DFT results

formula; space group; method; result
triclinic Cu3Li2; P-1; r²SCAN, from the optical spectrum; plasma frequency ω_p of the free electrons 5.84 eV
hexagonal Sn6Mn6Sm; P6/mmm; r²SCAN; "shear modulus G 47 GPa; Young's modulus 114 GPa"
cubic In2RuLi; Fm-3m; PBEsol; "mass per unit volume 8.45 g cm⁻³; decomposition energy (negative if stable) 45 meV/atom; N(E_F) 0.50 per eV per atom"
monoclinic Zn3SrO4; Cm; r²SCAN; formation enthalpy -1.9 eV/atom